First-principles data

Q: What does r²SCAN give for an intermetallic La3Zn2Sn2(100) slab (No. 71) (8.9 Å thick film)?
A: The surface energy is 1.09 J/m².

Q: What does r²SCAN give for the (11-20) facet of potassium iridium sulfide (KIrS2) (No. 166) (5.6 Å thick film)?
A: The surface energy is 0.96 J/m².

Q: What does PBEsol give for the (010) facet of niobium titanium carbide (Nb2TiC3) (No. 12) (14.0 Å thick film)?
A: The surface energy is 3.56 J/m².

Task: estimate the HSE06 result for the (010) surface of LaZn2GaGe (Imm2) (8.6 Å film) (remark: doubtful: it includes the strain energy of another functional's geometry).
Answer: surface energy 0.89 J/m²

Task: estimate the PET-MAD-S 1.6 (machine-learned potential) result for the (001) surface of SnN2 (Pa-3) (7.6 Å film).
Answer: surface energy 1.40 J/m²

Q: What does PET-OMat-S (machine-learned potential) give for the (100) surface of ThCo2P2 (P4/nmm) (8.0 Å film)?
A: The surface energy is 1.32 J/m².

Q: What does PBEsol give for a Cd2OS(010) slab (No. 8) (3.9 Å thick film)?
A: The surface energy is 0.43 J/m².

Q: What does HSEsol+SOC give for an intermetallic V9Ir(110) slab (No. 12) (7.9 Å thick film) (remark: doubtful: it includes the strain energy of another functional's geometry)?
A: The surface energy is 3.25 J/m².

Task: estimate the r2SCAN+D3(BJ) result for the (100) surface of Hf5N4 (I4/m) (10.6 Å film) (remark: doubtful: it includes the strain energy of another functional's geometry).
Answer: surface energy 2.64 J/m²

Task: estimate the PBEsol result for an intermetallic Mg3IrCu(100) slab (No. 63) (6.7 Å thick film) (remark: doubtful: the cell's symmetry or starting geometry may have kept it from a lower structure).
Answer: surface energy 1.25 J/m²

Task: estimate the MS1 result for the (110) surface of TiNiAl2 (P4/mmm) (8.0 Å film) (remark: doubtful: it includes the strain energy of another functional's geometry).
Answer: surface energy 1.88 J/m²

Task: estimate the SevenNet-0 (machine-learned potential) result for the (100) surface of MoPd8 (I4/mmm) (8.2 Å film).
Answer: surface energy 1.51 J/m²

Task: estimate the r²SCAN result for the (11-20) facet of tantalum molybdenum nitride (TaMoN2) (No. 164) (4.3 Å thick film).
Answer: surface energy 2.73 J/m²

Task: estimate the N12 result for the (11-20) facet of magnesium cadmium mercury selenide (Mg2CdHgSe4) (No. 156) (4.3 Å thick film) (remark: doubtful: it includes the strain energy of another functional's geometry).
Answer: surface energy 0.21 J/m²

Q: What does r²SCAN give for an intermetallic Zr3RuRh2(10-10) slab (No. 164) (4.0 Å thick film)?
A: The surface energy is 1.95 J/m².

Task: estimate the MS-B86bl result for an intermetallic LaNiCuGa(11-20) slab (No. 160) (10.5 Å thick film) (remark: doubtful: it includes the strain energy of another functional's geometry).
Answer: surface energy 1.24 J/m²

Q: What does vdW-DF3-opt2 give for an intermetallic HfZrCu3(001) slab (No. 63) (8.4 Å thick film) (remark: doubtful: it includes the strain energy of another functional's geometry)?
A: The surface energy is 2.05 J/m².

Q: What does EAM (force field) give for an intermetallic Pd5Au4Ag2(010) slab (No. 2) (9.6 Å thick film)?
A: The surface energy is 1.41 J/m².

Task: estimate the PET-OMAD-S (machine-learned potential) result for an intermetallic YHfCu4(110) slab (No. 123) (9.4 Å thick film).
Answer: surface energy 1.25 J/m²

Q: What does PBEsol give for an intermetallic MoRh4(110) slab (No. 87) (4.3 Å thick film)?
A: The surface energy is 3.06 J/m².

Task: estimate the HISS result for an intermetallic HoAu2(001) slab (No. 139) (4.5 Å thick film) (remark: doubtful: it includes the strain energy of another functional's geometry).
Answer: surface energy 1.19 J/m²

Q: What does HISS give for a Hg4ZnSe2Te3(11-20) slab (No. 160) (4.4 Å thick film) (remark: doubtful: it includes the strain energy of another functional's geometry)?
A: The surface energy is 0.10 J/m².

Task: estimate the HISS result for the (0001) surface of Y2Pt6P (R-3m) (11.3 Å film) (remark: doubtful: it includes the strain energy of another functional's geometry).
Answer: surface energy 1.00 J/m²

Q: What does HSE06 give for an intermetallic TiNbV(110) slab (No. 129) (6.7 Å thick film) (remark: doubtful: it includes the strain energy of another functional's geometry)?
A: The surface energy is 2.24 J/m².

Task: estimate the HSE06 result for an intermetallic LaSc2Ga4(100) slab (No. 71) (6.1 Å thick film) (remark: doubtful: it includes the strain energy of another functional's geometry).
Answer: surface energy 1.35 J/m²

Task: estimate the LDA result for the (110) surface of Pb5Se4Te (I4/mmm) (12.4 Å film) (remark: doubtful: it includes the strain energy of another functional's geometry).
Answer: surface energy 0.21 J/m²

Task: estimate the HISS result for the (11-20) facet of yttrium silver aluminum germanide (YAgAl4Ge2) (No. 166) (8.4 Å thick film) (remark: doubtful: it includes the strain energy of another functional's geometry).
Answer: surface energy 1.11 J/m²

Q: What does HSE03 give for an intermetallic Cu5Sn(100) slab (No. 65) (3.8 Å thick film) (remark: doubtful: it includes the strain energy of another functional's geometry)?
A: The surface energy is 1.10 J/m².

Task: estimate the vdW-DF-cx result for an intermetallic TiVRuSn(110) slab (No. 216) (11.1 Å thick film) (remark: doubtful: it includes the strain energy of another functional's geometry).
Answer: surface energy 2.20 J/m²

Q: What does LDA give for an intermetallic CrFeCo2(100) slab (No. 119) (3.5 Å thick film) (remark: doubtful: it includes the strain energy of another functional's geometry)?
A: The surface energy is 4.09 J/m².

Q: What does WC give for the (11-20) surface of Ca4Ag2ZnGa (R-3m) (7.7 Å film) (remark: doubtful: it includes the strain energy of another functional's geometry)?
A: The surface energy is 0.88 J/m².

Q: What does r²SCAN give for an intermetallic Sc4HfAl2(0001) slab (No. 166) (14.5 Å thick film)?
A: The surface energy is 1.29 J/m².